Calculated properties

hexagonal YAuSi in #186 was studied in GGA-PBEsol, where its density of electronic states g(E) within roughly 0.4 eV on either side of the Fermi level equals 0.458 states/eV per atom.